Computed values

| Formula | Space group | Theory | Result |
|---|---|---|---|
| rhombohedral CrBO3 | R-3c, No. 167 | r2SCAN+U | magnetic moment at the Cr site 2.49 μ_B |
| GdPtP | P-6m2 | r2SCAN meta-GGA | magnetic moment at the Gd site 7.09 μ_B; magnetic moment at the Pt site -0.04 μ_B; magnetic moment at the P site -0.04 μ_B |
| monoclinic Sc2CuSi | P2_1/m, No. 11 | r2SCAN meta-GGA | magnetic moment at the Cu site 0.03 μ_B |
| orthorhombic Ti11Co4Pd9 | Cmmm, No. 65 | r2SCAN meta-GGA | magnetic moment at the Co site 0.33 μ_B |
| MnTi4S8 | C2/m | r2SCAN meta-GGA | magnetic moment at the Mn site 4.06 μ_B |
| hexagonal La6RhZn2 | P-62m, No. 189 | r2SCAN meta-GGA | magnetic moment at the Zn site -0.03 μ_B |
| orthorhombic Sc6Co5Pt | Cmmm, No. 65 | r2SCAN meta-GGA | magnetic moment at the Pt site 0.10 μ_B |
| tetragonal Ni4Rh5 | I4/mmm, No. 139 | r2SCAN meta-GGA | magnetic moment at the Ni site 0.94 μ_B |
| trigonal V4Fe3Ru2 | P-3m1, No. 164 | r2SCAN meta-GGA | magnetic moment at the Ru site 0.41 μ_B |
| Tl2InUS4 | P2/m | r2SCAN+rVV10 | magnetic moment at the In site 0.03 μ_B; magnetic moment at the U site 2.35 μ_B |
| monoclinic Y6RhSe5 | C2/m, No. 12 | r2SCAN meta-GGA | magnetic moment at the Rh site -0.04 μ_B |
| Ba2PdO2F2 | I4/mmm | r2SCAN meta-GGA | magnetic moment at the Pd site 0.09 μ_B |
| monoclinic CaEu2B10O19 | C2, No. 5 | r2SCAN meta-GGA | magnetic moment at the Eu site 5.96 μ_B |
| C10H8Cl2CuN2 | C2/c | r2SCAN+rVV10 | magnetic moment at the N site 0.06 μ_B; magnetic moment at the Cu site 0.62 μ_B; magnetic moment at the Cl site 0.08 μ_B |
| tetragonal TiRhPdSn | I-4m2, No. 119 | r2SCAN meta-GGA | magnetic moment at the Ti site 0.38 μ_B; magnetic moment at the Rh site 0.25 μ_B; magnetic moment at the Pd site 0.17 μ_B; magnetic moment at the Sn site 0.03 μ_B |
| orthorhombic CaLa2Pd | Pnma, No. 62 | r2SCAN meta-GGA | magnetic moment at the La site 0.06 μ_B |
| Hf2TiFe2Pd2As4 | Pm | r2SCAN meta-GGA | magnetic moment at the Ti site -0.25 μ_B |
| tetragonal VMn4Ni15 | P4/mmm, No. 123 | r2SCAN meta-GGA | magnetic moment at the V site -0.19 μ_B |
| monoclinic Ca2PuTiN4 | P2/m, No. 10 | r2SCAN meta-GGA | magnetic moment at the Pu site 3.52 μ_B; magnetic moment at the Ti site 0.12 μ_B |
| trigonal CeCm2O6 | P-3m1, No. 164 | r2SCAN meta-GGA | magnetic moment at the Ce site 0.05 μ_B; Cm magnetic moment 5.90 μ_B |
| rhombohedral Na4MnSc3Te8 | R-3m, No. 166 | r2SCAN+rVV10 | magnetic moment at the Mn site 4.22 μ_B |
| monoclinic Cs3MoBr7 | Cm, No. 8 | r2SCAN+U+rVV10 | magnetic moment at the Mo site 1.67 μ_B |
| orthorhombic AcCm3N4 | Amm2, No. 38 | r2SCAN meta-GGA | magnetic moment at the Ac site 0.04 μ_B |
| cubic CaPaF6 | Fm-3m, No. 225 | r2SCAN meta-GGA | magnetic moment at the Pa site 0.80 μ_B |